Calculated properties

o-hafnia (space group Pca2_1, No. 29), Ti–O complex (Ti_Hf–O_i), charge -1, spin 1/2, about C1 symmetry, nucleus: O with 2 Hf at 2.02 to 2.10 Å and 1 Ti at 2.14 Å, 4.0 Å from the atom with the most spin by r2SCAN on HSE06 geometries (remark: this charge is never the stable one; the electron may be partly the host's own) → nuclear quadrupole coupling constant of ¹⁷O 2.30 MHz, spin-up minus spin-down electron count in the atom's Voronoi cell 0.042 electrons
AlH2(CH2CHCH2) adsorbed on Al-terminated NiAl(100) by RPBE//rev-vdW-DF2 (remark: the same calculation in rev-vdW-DF2 missed its lab check on binding energies; some starts fell apart, so it may be short-lived) → G_ads (harmonic), 10 Pa, 200 °C -0.87 eV, G_ads (harmonic), 10 Pa, 300 °C -0.57 eV, G_ads (harmonic), 10 Pa, 400 °C -0.26 eV
a-In–Ga–Zn–O with cation ratio In:Ga:Zn = 2:1:3, Zn atom (bonded to 4 O at 1.94 to 2.14 Å), pristine, quenched model 3 by r²SCAN (remark: such values missed their lab check; a learned potential made the glass) → zinc-67 quadrupolar coupling C_Q -20.9 MHz, EFG asymmetry parameter η 0.85
Ga2O3 with an amorphous structure, O atom (bonded to 3 Ga; 3.68 Å from the defect) at interstitial H (charge +1; as a hydroxyl; nearest metals Ga at 2.3 Å, Ga at 2.4 Å, Ga at 2.4 Å, Ga at 2.5 Å and Ga at 2.9 Å) by r²SCAN (remark: such values missed their lab check; a learned potential made the glass) → ¹⁷O quadrupole coupling constant (C_Q) 5.20 MHz, EFG asymmetry parameter η 0.61
clean α-Al2O3(0001), surface Al atom (bonded to 3 O, and to Cl of the adsorbate; 0.5 Å above the adsorbate-free surface's top heavy atom) beside reacted SiMe2Cl2 (split into C2H6ClSi (on O) and Cl (on Al)), 0.73 nm⁻² coverage by r2SCAN ΔSCF on r2SCAN+rVV10 geometries (remark: its lab check passed, but had no case like this; its calibration, in a metal, may not carry over; other products may be lower) → Al 2p3/2 BE (vs. E_vac of the adsorbate-free surface, one-point calibration to experiment) 77.92 eV
aluminum antimonide (space group F-43m, No. 216), C substituting for Sb at the Sb core of a 30° Shockley partial, Burgers vector 1/6⟨112⟩, line along ⟨110⟩, glide plane (111), core structure: glide set, with its core atoms paired along the line, one defect per 17.5 Å of line by r²SCAN → dNN(C) at the dislocation core, q = -1 2.01 angstrom, Löwdin Q(C), core site, charge state -1 -1.04 e, lowest-energy site to core center distance (q = -1) 4.8 angstrom, ΔV/V (Voronoi) of its most favorable site in the clean core (q = -1) -4.5 %
aluminum nitride, B–Y complex (B_Al–Y_Al), charge -1, spin 1/2, about Cs symmetry, nucleus: Al with 4 N at 1.89 to 1.92 Å, 3.13 Å from the atom with the most spin, mean of 2 alike by HSE → ²⁷Al nuclear quadrupole coupling constant (NQCC) -2.41 MHz, EFG asymmetry parameter η 0.86, spin-up minus spin-down electron count in the atom's Voronoi cell 0.017 electrons, local s-channel spin population (PAW-sphere projection) 0.004 electrons, PAW-sphere p spin population of the atom 0.004 electrons, Nd↑ − Nd↓ in the atom's PAW sphere 0.002 electrons
reaction AlH3(N(CH3)3)* → AlH2(N(CH3)3)* + H* on Al/Rh-terminated RhAl(110) precovered with 15.8 Rh per nm², periodic surface cell of 1.01 square nanometres by harmonic transition-state theory on optB88-vdW//rev-vdW-DF2 (remark: the same calculation in rev-vdW-DF2 missed its lab check on clean surfaces' barriers; may be too fast, as any rise to the separated fragments isn't counted) → log10 of the reactive sticking coefficient at 300 °C 0.0
alpha-quartz GeO2 (space group P3121), F on O's site, net spin 0 μB at charge +1 and 1 μB at charge 0 by HSE (remark: one charge is never the lowest (negative U)) → generalized coordinate change ΔQ, charge states +1/0 6.32 amu^½ Å, largest atomic displacement between the +1 and 0 charge states 0.74 angstrom
α-cristobalite SiO2(101) terminated by 4.9 non-geminal single silanol groups per nm², reaction O-Mg(C5H5)* + O3 → O-Mg(C5H5O3)* (oxidant's insertion; following O-H* + MgCp2 → O-Mg(C5H5)* + CpH; the grafted Mg is bonded to one O and one OH of the surface), 1.63 nm² simulation cell by HSE06-D3(BJ)//r2SCAN+rVV10 (remark: not checked against measurements) → reactant adsorption energy (negative if bound) -0.10 eV, energy of the product at the best site found, relative to the separated reactants -1.53 eV
Ru(10-10) with its terrace covered by 1.1 Cl per nm², etch step *RuOCl + *Cl → RuOCl2(g) (the Ru is an adatom, and takes Cl from the terrace), in-plane supercell area: 0.92 nm2 by transition-state theory on r2SCAN+rVV10 (remark: not checked against measurements; r2SCAN+rVV10's magnetism here may be an artefact; the products lie above the transition state) → log10[k(25 °C)/s⁻¹] for crossing the barrier 5.0, log10[k(250 °C)/s⁻¹] for crossing the barrier 8.3, log10[k(600 °C)/s⁻¹] for crossing the barrier 10.0
ordered Hf0.5Zr0.5O2 (space group Pc, No. 7), Si–vacancy complex (Si_Hf–Va_O), polar orthorhombic phase, Hf and Zr in alternate (001) planes, charge -1, spin 1/2, on the O site with 2 Hf and 1 Zr at a mean 2.11 Å, about C1 symmetry, nucleus: O with 1 Si at 1.73 Å, 1 Hf at 2.09 Å and 1 Zr at 2.28 Å, 1.73 Å from the atom with the most spin by PBEsol on HSE06 geometries → ¹⁷O Fermi contact term -11.8 MHz, anisotropic ¹⁷O hyperfine coupling constant b (A∥ = a + 2b) -4.93 MHz, spin-up minus spin-down electron count in the atom's Voronoi cell 0.035 electrons
polar o-phase (Pca21) ZrO2 (010) film with 4 layers of metal ions and vacuum on both sides, P ∥ c, 2 H2O(ads) per face, 27 Å² cell by r2SCAN+rVV10 (remark: this method missed its lab check; the bare film is only metastable; it may have no barrier to the lower form; only metastable) → E_ads per H2O on the clean slab (negative if exothermic) -1.843 eV
the gas-phase protolysis WBr2F3 + HF → WBrF4 + HBr by CCSD(T)//ωB97X-D3(BJ) (remark: the same calculation in ωB97M-V missed its lab check on transition metals' reaction enthalpies; strong spin-orbit coupling is left out) → ΔH of reaction at 298 K -0.2 kJ mol⁻¹
gallium arsenide, As–Zn complex (As_Ga–Zn_Ga), charge-state-specific ground-state geometry by r²SCAN → relaxation volume of the defect with charge -1, electron chemical potential at the VBM 9.9 Å3, V_rel (q = -1, EF = CBM) -7.8 Å3, lowest (most negative or least positive) strain derivative of the formation energy among defect orientations, (001) biaxial tension, charge state -1, Fermi level at the valence band maximum -53 meV/%, upper bound over defect orientations of the formation energy change per unit tensile biaxial strain in the (001) plane, charge -1, Fermi level at VBM -49 meV/%, minimum ∂E_form/∂ε over orientations, uniaxial tension along [110] with lateral relaxation, charge state -1, Fermi level at Ev -39 meV/%, max ∂E_form/∂ε for [110] uniaxial stress, tension positive, maximum taken over orientations, charge state q = -1, εF = VBM -9 meV/%
O vacancy near the HfO2/Ga-terminated GaAs(001) interface, 0.4 Å into the amorphous HfO2 from interface 2, the lower cation-terminated (001) face of GaAs against HfO2, at a site bonded to 2 Ga + 1 Hf by HISS (remark: one site in one model; a metastable level in HSE06; a lower structure may be missing; the same calculation in HSE06 missed its lab check) → E(+2/+1) − EV, with EV of GaAs 0.57 eV
CH3CH(CH3)OH* dissociation to CH3CH(CH2)OH* + H* on C6H6/Mo(110) with 1.7 C6H6 species/nm², periodic surface cell of 1.75 square nanometres by harmonic transition-state theory on r2SCAN+rVV10//rev-vdW-DF2 (remark: the same calculation in rev-vdW-DF2 missed its lab check on clean surfaces' barriers; any barrier to entering the layer is left out; may be too fast, as any rise to the separated fragments isn't counted) → log10 of the reactive sticking coefficient at 300 °C, neglecting site blocking by the layer -3.8
(111) face of TiN with NH filling all positions of the missing next nitrogen layer, surface N atom (bonded to H and 3 Ti, and to Al of the adsorbate; donating an H bond to N; 0.2 Å above the adsorbate-free surface's top heavy atom) beside intact adsorbed AlEt3, 1.08 nm⁻² coverage by PBEsol ΔSCF on r2SCAN+rVV10 geometries (remark: its lab check passed, but had no case like this; an idealized termination) → BE(N 1s) relative to the Fermi edge with single-line experimental calibration 397.05 eV, N 1s core-level shift with respect to the substrate line -0.39 eV
a-In–Ga–Zn–O with cation ratio In:Ga:Zn = 2:3:1, O atom (neighbours Zn at 1.97 Å (which has 5 O), Ga at 1.98 Å (5 O), In at 2.24 Å (5 O), In at 2.41 Å (5 O)), non-defective cell, melt-quench realization 4, spectrum broadened by 1 eV, photon energies calibrated using the experimental ZnO peak by LAK with a full core hole on r2SCAN geometries (remark: not checked against measurements; a learned potential made the glass) → X-ray absorption cross-section σ at O K-edge peak 1 of 3 1.04 Mb, peak absorption cross section at the oxygen K edge (2nd peak out of 3) 0.77 Mb, O K-edge XANES peak cross-section (peak 3 of 3) 0.42 Mb
h-boron nitride (space group P6_3/mmc, No. 194), B–N complex (B_N–N_B), at the measured lattice, charge +1, spin 1/2, about Cs symmetry, nucleus: B with 3 N at 1.37 to 1.45 Å, 1.45 Å from the atom with the most spin by DD-PBE0 on HSE06 geometries → ¹¹B isotropic HFCC -9.41 MHz, dipolar hyperfine coupling T of ¹¹B (A∥ = a_iso + 2T) -1.64 MHz, CQ(¹¹B) 3.74 MHz, spin-up minus spin-down electron count in the atom's Voronoi cell 0.017 electrons
reaction Ir(cod)(Cp)* → Ir(cyclo[CCHCHCHCH])(cod)* + H* on Ir(211) precovered with 7.7 NH per nm², 1.82 nm² cell, cod: 1,5-cyclooctadiene by harmonic transition-state theory on rev-vdW-DF2 (remark: this method missed its lab check on clean surfaces' barriers; an adsorbate's ring lies on the surface, and has nearly left its metal; may be too fast, as any rise to the separated fragments isn't counted) → log10 kf(200 °C) in s⁻¹ 5.5, log10 kf(300 °C) in s⁻¹ 7.0, log10 kf(400 °C) in s⁻¹ 8.0
gas-phase oxidative addition NbCp(CO)3 + CH3CH2I → Nb(C2H5)CpI(CO)3 by PBE0-D3(BJ)//ωB97X-D3(BJ) (remark: the same calculation in ωB97M-V missed its lab check on transition metals' reaction enthalpies) → ΔH of reaction at 298 K -149.5 kJ mol⁻¹
single Hf adatom at a densely packed step edge of Pt(100) by transition-state theory on r2SCAN+rVV10 (remark: this method missed its lab check on barriers; the adatom is metastable, as it's lower once it enters or rearranges the surface; the program warned about an electronic state) → interlayer mass-transport rate per path, hopping mechanism, downward, at 25 °C 5e-22 s⁻¹, interlayer mass-transport rate per path, hopping mechanism, downward, at 100 °C 2.9e-15 s⁻¹, interlayer mass-transport rate per path, hopping mechanism, downward, at 250 °C 1.5e-07 s⁻¹, interlayer mass-transport rate per path, hopping mechanism, downward, at 400 °C 0.0028 s⁻¹
Ga-Zn-O in the amorphous phase (Ga:Zn at. ratio 1:5), Zn atom (bonded to 4 O; 3.03 Å from the defect) at an O vacancy holding one H (charge +1; as H on metal; the missing O was bonded to 4 Zn; nearest metals Zn at 1.8 Å, Zn at 1.9 Å, Zn at 2.6 Å, Zn at 2.7 Å and Zn at 3.1 Å) by r²SCAN (remark: such values missed their lab check; a learned potential made the glass) → zinc-67 quadrupolar coupling C_Q 22.4 MHz, EFG asymmetry parameter η 0.73
perovskite (BaTiO3)_8 containing 3 Ba-site Nd and 3 Ti-site Al, one special quasirandom structure, stress-free by r2SCAN+rVV10 (remark: not checked against measurements) → ΔE vs. 0.625 BaTiO3 (perovskite) + 0.375 NdAlO3 (perovskite) 231.9 meV per formula unit
amorphous InGaZnO4 of low density (5.53 g/cm³), Zn atom (neighbours O at 1.91, 1.96 and 2.17 Å; H at 1.59 Å; nearest metal In at 2.96 Å; 1.59 Å from the defect) at two interstitial H from a split H2 (charge 0; as one H on metal and a hydroxyl; the metals nearest to either H are Zn at 1.6 Å, Ga at 2.4 Å, Zn at 2.5 Å, Ga at 2.6 Å and Zn at 2.7 Å) by LAK on r2SCAN geometries (remark: such values missed their lab check; a learned potential made the glass) → zinc-67 quadrupolar coupling C_Q 37.4 MHz, EFG asymmetry parameter η 0.41
a shorted capacitor of tetragonal (P4mm) PbZr0.5Ti0.5O3 (001) between TiN(001) electrodes, 17 cation planes thick, ending in (Zr,Ti)O2, ordered alloy, rock-salt TiN strained to fit the film, abrupt single-domain model by PBEsol on r2SCAN+rVV10 geometries (remark: the same calculation in r2SCAN+rVV10 missed its lab check; the electrode is strained by up to 5.5%; carriers spilled into the film in r2SCAN+rVV10, so barriers and fields reflect a pinned band edge, not the interface; includes any change in the interface's bonding) → Φn(P away from electrode) − Φn(P toward electrode) 0.52 eV
In-Ga-O in the amorphous phase (In:Ga at. ratio 2:1), Ga atom (bonded to 5 O; 3.97 Å from the defect) at interstitial H (charge +1; as a hydroxyl; nearest metals In at 2.3 Å, In at 2.5 Å, In at 2.8 Å, In at 2.8 Å and In at 2.8 Å) by r²SCAN (remark: not checked against measurements; a learned potential made the glass; without the cell's charged background, about 0.2 eV higher per unit of positive charge; with the core hole its sign may differ) → ΔEB(Ga 1s, initial state) with respect to the pristine-film Ga average 0.23 eV, defect-induced initial-state shift in the Ga 1s binding energy of the same atom -0.02 eV
anion-doped polar o-Hf0.5Zr0.5O2 with 3.12% of the anion sites occupied by C and 3.12% of the O sites vacant as charge compensation, stress-free, one Hf16Zr16C2O60 SQS, most favourable unconstrained ferroelectric reversal path identified in a cell of 32 f.u. by HSE06 on r2SCAN+rVV10 geometries → theoretical energy band gap (at the transition state) 3.4 eV
hydroxylated wurtzite ZnO(0001) surface with 5.6 OH per nm² in bridge sites, surface Zn atom (bonded to 3 O, and to S of the adsorbate; 1.4 Å below the adsorbate-free surface's top heavy atom) beside intact adsorbed H2S, 0.92 nm⁻² coverage by HSE06 ΔSCF on r2SCAN+rVV10 geometries (remark: its lab check passed, but had no case like this; the slab has an unscreened polarization field; the slab's own field lowers the top's lines by roughly 0.2 eV against the substrate's; at best metastable, as a reacted form is lower; a bond of the surface opens) → Zn 2p3/2 core-level shift with respect to the substrate line 0.50 eV
the aqueous oxidation of the Si-Si bond of SiHF2-SiH3 (a cluster model of silicon) by ClO⁻, 3 further explicit waters, etchant at 1 mol/L, multistep oxidation by ωB97M-V/C-PCM//B3LYP-D4 (remark: this method missed its lab check) → free energy of the pre-reaction complex with respect to the isolated reactants at 25 °C 20.3 kJ mol⁻¹, free energy of intermediate 1 (adduct) at 25 °C with respect to the separated reactants 10.9 kJ mol⁻¹, ΔG(IM2) relative to isolated reactants (adduct, T = 25 °C) -21.0 kJ mol⁻¹, Gibbs energy of the third transition state relative to the separated reactants (Si-O forms, Si-Si breaks and O-Cl breaks, 25 °C) 3.3 kJ/mol, free energy of the product complex with respect to the isolated reactants at 25 °C -524.0 kJ mol⁻¹
In-Ga-O in the amorphous phase (In:Ga at. ratio 1:5), Ga atom (bonded to 4 O at 1.86 to 1.92 Å), pristine, quenched model 8 by HSE06 on r2SCAN geometries (remark: such values missed their lab check; a learned potential made the glass) → ⁷¹Ga NMR quadrupolar coupling parameter C_Q -12.0 MHz